DFT results

- Mo2SSe3 (space group P3m1), As_S, 1 in 4: PBE+D3(BJ) lattice constant a 3.262 Å, lattice constant c 12.40 Å, mean distance from the doped site to its 3 nearest neighbours 2.529 Å, change in volume per atom -0.263 %
- W3Re (space group Immm): DFT (PBEsol) formation energy 0.05 eV per atom
- NbHfGe2O8 (space group P422): AM05 density of states within about 0.4 eV of the Fermi level 0.202 states/eV per atom
- NbZrHfTe6, Br_Te (next to 1 Hf and 2 Zr) in a sheet, 1 in 18: DFT (PBEsol) lattice constant a 3.776 Å, lattice constant b 19.60 Å, height between the outermost atoms 3.711 Å, mean distance from the doped site to its 3 nearest neighbours 2.773 Å, change in area per atom -0.423 %